Simulation summary

crystal  symmetry  theory  remark  energy relative to the composition-weighted average of Sr$_2$Ca$_3$Ir$_2$ and Sr$_2$Ca$_3$Pd$_2$ in their C2/m forms [meV atom⁻¹]
triclinic Sr$_4$Ca$_6$PdIr$_3$  P1  HSE06  doubtful: it includes the strain energy of another functional's geometry  -10.21